We ran DFT-HSE06 on neutral O$_{i}$ in AlAsIn$_{5}$P$_{5}$ (space group Cm) (36-site supercell) and found that its maximum host-atom displacement Δr$_{max}$ is 0.492 Å.
We ran DFT-r2SCAN on neutral Cd$_{i}$ in CdMg$_{2}$O$_{7}$Zn$_{4}$ (space group Cm) (28-site supercell) and found that its maximum host-atom displacement Δr$_{max}$ is 1.406 Å.
We ran DFT-r2SCAN on neutral Cu$_{i}$ in BaCu$_{2}$Si (space group Pmmn) (32-site supercell) and found that its maximum host-atom displacement Δr$_{max}$ is 0.716 Å.
When neutral Ga$_{i}$ in Co$_{2}$Ga$_{3}$ (space group P$\bar{3}$m1) (30-site supercell) is calculated with DFT-r2SCAN, the maximum host-atom displacement Δr$_{max}$ is 2.679 Å.
We ran DFT-r2SCAN on neutral Hf$_{i}$ in HfIn$_{2}$ (space group P4/mmm) (24-site supercell) and found that its maximum host-atom displacement Δr$_{max}$ is 0.221 Å.
We ran DFT-r2SCAN on neutral N$_{i}$ in N$_{6}$TiZr$_{5}$ (space group P$\bar{3}$m1) (36-site supercell) and found that its maximum host-atom displacement Δr$_{max}$ is 0.672 Å.
When neutral Cl$_{i}$ in BiCdClS$_{2}$ (space group C2/m) (30-site supercell) is calculated with DFT-r2SCAN, the maximum host-atom displacement Δr$_{max}$ is 2.341 Å.
We ran r2SCAN+D3(BJ) on neutral Pt$_{i}$ in sudovikovite (platinum diselenide) (27-site supercell) and found that its maximum host-atom displacement Δr$_{max}$ is 0.190 Å.
We ran DFT-r2SCAN on neutral N$_{i}$ in Cr$_{2}$TaW (space group P4/mmm) (32-site supercell) and found that its maximum host-atom displacement Δr$_{max}$ is 0.272 Å.
We ran DFT-r2SCAN on neutral C$_{i}$ in Ta$_{3}$W$_{13}$ (space group Amm2) (32-site supercell) and found that its maximum host-atom displacement Δr$_{max}$ is 0.340 Å.
When neutral Ca$_{i}$ in Al$_{2}$CaPdPt (space group P4/nmm) (30-site supercell) is calculated with DFT-r2SCAN, the maximum host-atom displacement Δr$_{max}$ is 2.396 Å.
We ran DFT-r2SCAN on a neutral Sc interstitial in Sc2Ga2GeO8 (space group C2/m) (26-atom cell) and found that its maximum host-atom displacement Δr$_{max}$ is 1.754 Å.